DFT results

Formula & Symmetry & Method & Result \\
\hline
Ba2Sr2Fe4O11 & Cmmm & r2SCAN+U & first-neighbor distance r(Fe–O) 1.89 angstrom; first-neighbor distance r(Sr–O) 2.66 angstrom; first-neighbor distance r(Ba–O) 2.78 angstrom \\
Sc4Rh2PtAu & R-3m & r2SCAN meta-GGA & first-neighbor distance r(Sc–Rh) 2.78 angstrom; first-neighbor distance r(Sc–Pt) 2.79 angstrom; first-neighbor distance r(Sc–Au) 2.85 angstrom \\
Ba2PtAuZn6 & Fm-3m & r2SCAN meta-GGA & first-neighbor distance r(Pt–Zn) 2.43 angstrom; first-neighbor distance r(Au–Zn) 2.49 angstrom; first-neighbor distance r(Ba–Zn) 3.48 angstrom \\
Sr2Cu2TeO6Br2 & P21/c & r2SCAN meta-GGA & first-order pressure coefficient of the electronic gap -7.2 meV/GPa; computed band-gap deformation potential dE_g/d ln V 0.37 eV; computed rate of change of the minimum vertical gap with the natural logarithm of volume 0.39 eV; d ln M/d ln V 0.20; hydrostatic bulk modulus 50.4 GPa \\
barium hexafluorogermanate & R-3 & r2SCAN meta-GGA & energy separation between the two highest valence bands 0.23 eV \\
Na2SrZnSb2 & Pmc21 & r2SCAN+rVV10 & C44 18.9 GPa; C55 25.7 GPa; C66 11.7 GPa \\
IrV3O9 & C2/c & r2SCAN+U & volume per atom 15.4 A^3/atom \\
Y5AgSe8 & F-43m & r2SCAN + SOC & energy separation between the VBM and the split-off band 0.23 eV; spin splitting ΔE_VB 0.00 meV; CB spin splitting 0.00 meV \\